First-principles data

r2SCAN gives SrAgOF [P4/nmm] a theoretical smallest valence-to-conduction band gap at the same k-point of 0.661 eV.